First-principles data

BaBrLuTe2 in P4/mmm / HSE06 hybrid DFT / elastic stiffness coefficient c33 92.01 GPa / elastic stiffness coefficient c44 12.10 GPa / VRH Poisson's ratio 0.283 / speed of sound (longitudinal, polycrystalline) 3.376 km s⁻¹ / aggregate shear-wave velocity V_S 1.859 km s⁻¹ / elastic-constant Debye temperature T_D 185.0 K
BaLaN5Ti2 in P4/mmm, in the BaLaTi2O5 lattice / DFT (PBEsol) / elastic stiffness coefficient c33 259.7 GPa / elastic stiffness coefficient c44 90.78 GPa / VRH Poisson's ratio 0.308 / speed of sound (longitudinal, polycrystalline) 6.998 km s⁻¹ / aggregate shear-wave velocity V_S 3.685 km s⁻¹ / elastic-constant Debye temperature T_D 519.3 K
CuH3K in I4/mmm, in the KAuH3 lattice / vdW-DF2 / elastic stiffness coefficient c33 27.40 GPa / elastic stiffness coefficient c44 6.90 GPa / VRH Poisson's ratio 0.164 / speed of sound (longitudinal, polycrystalline) 2.991 km s⁻¹ / aggregate shear-wave velocity V_S 1.896 km s⁻¹ / elastic-constant Debye temperature T_D 245.6 K
Al2SeSn in I-42d / DFT (PBEsol) / elastic stiffness coefficient c33 74.22 GPa / elastic stiffness coefficient c44 31.16 GPa / VRH Poisson's ratio 0.295 / speed of sound (longitudinal, polycrystalline) 4.603 km s⁻¹ / aggregate shear-wave velocity V_S 2.484 km s⁻¹ / elastic-constant Debye temperature T_D 276.3 K